Calculated properties

formula & case & method & remark & ¹⁷⁷Hf isotropic hyperfine parameter a_iso [MHz] & dipolar ¹⁷⁷Hf hyperfine coupling constant T (A∥ = a_iso + 2T) [MHz] \\
\hline
ferroelectric orthorhombic hafnium oxide & hafnium-site zirconium paired with hafnium-site yttrium (ZrHf–YHf), charge 0, spin 1/2, about C1 symmetry, nucleus: Hf with 7 O at 2.02 to 2.22 Å, 2.2 Å from the atom with the most spin & HSE & the electron may be partly the host's own; the isotropic part lacks core polarization & -22.4 & -0.79 \\